r2SCAN+D4 gives WOS in No. 160 a shear modulus G of 52 GPa and a Young's modulus of 128 GPa.